Co2ZrSnH6 (Amm2) (-0.8% biaxial strain in the (001) plane) was studied in PBEsol, where its V/N equals 8 Å³/atom.